r2SCAN+rVV10 run on MoSTe (P3m1, trigonal) finished: lattice parameter a = 3.352 Å, c lattice constant = 20.00 Å
OFR2 run on Ni2AgIn3 intermetallic (Cmmm, orthorhombic) finished: N(E) within ~0.4 eV of EF = 0.463 states/eV per atom
r²SCAN run on Mg3AuZn2 intermetallic (P4/mmm, tetragonal), Al on the Zn site, 1 in 8 finished: substitution energy E_sub = 0.24 eV
r²SCAN run on NpSbSe (P4/nmm), As substituting for Se, 1 in 8 finished: N(E) within ~0.4 eV of EF = 0.459 states/eV per atom, spin polarization around the Fermi energy = 83.14 %, total magnetization of the cell = 30.99 μ_B, maximum atom-resolved spin moment = 3.730 μ_B
r²SCAN run on Ga4InAs4Sb (Cm, monoclinic), (010) surface, 4.1 Å film finished: surface energy γ = 0.50 J/m2
r²SCAN run on Zn2STe (R3m, rhombohedral), neutral S vacancy defect (site 2 of 2), 32-atom cell finished: average outward breathing displacement of the defect's nearest neighbours = -0.175 Å, maximum atomic displacement in the host lattice = 1.201 Å
rev-vdW-DF2 run on Ta2Se (P4/nmm) finished: N(E) within ~0.4 eV of EF = 0.597 states/eV per atom
LDA run on L12 MnPt3 (Pm-3m), (311) surface, 3.5 Å film (remark: doubtful: it includes the strain energy of another functional's geometry) finished: surface energy γ = 2.77 J/m2
PBEsol run on TaWMo4P6 (P1), neutral Mo vacancy (site 4 of 4), 36-atom cell finished: N(E) within ~0.4 eV of EF = 0.398 states/eV per atom
MS-PBEl run on BaSrZn4AlSn3 (I212121) (remark: doubtful) finished: N(E) within ~0.4 eV of EF = 0.249 states/eV per atom
BEEF-vdW run on Sb4Se4TeS (C2/m, monoclinic) finished: GH = 10.80 GPa, polycrystalline Young's modulus (Hill) = 26.34 GPa, ω_max(Γ) of the simulation cell = 195.5 1/cm, Poisson's ratio νH in the Hill approximation = 0.219
HSE06 run on W7Ni6 intermetallic (R-3m, rhombohedral), (10-11) surface, 12.2 Å film finished: vacuum work function = 4.63 eV